{"compound": "NH2/NH-terminated β-Si3N4(0001) with 6.0 NH2 nm⁻² and 6.0 NH nm⁻²", "system": "V atom (in C6H14O3V; bonded to 3 O, and to N of the surface) of the adsorbed product of the step N-H* + VO(OiPr)3 → N-VO(OiPr)2* + iPrOH, adsorbate coverage of 0.67 per nm²", "method": "HSE06 ΔSCF on r2SCAN+rVV10 geometries", "remark": "its lab check passed, but had no case like this; its calibration, in a metal, may not carry over; the product may have lower forms; less sure, as electrons probably drifted into a level that the hole pulls down; less sure for a transition metal in a compound", "V 2p3/2 BE (vs. E_vac of the adsorbate-free surface, one-point calibration to experiment) [eV]": 520.59}
{"compound": "α-cristobalite SiO2(101) with 4.9 single silanols per nm²", "system": "V atom (in C6H16O4V; bonded to 4 O, and to O of the surface) of the adsorbed product of the step O-VO(OiPr)2* + H2O → O-V(OH)2(OiPr)2* (earlier: VO(OiPr)3 binds at O-H and loses OiPr as iPrOH), coverage 0.61 per nm²", "method": "HSE06 ΔSCF on r2SCAN+rVV10 geometries", "remark": "its lab check passed, but had no case like this; its calibration, in a metal, may not carry over; the product may have lower forms; less sure, as electrons probably drifted into a level that the hole pulls down; less sure for a transition metal in a compound", "V 2p3/2 BE (vs. E_vac of the adsorbate-free surface, one-point calibration to experiment) [eV]": 523.90}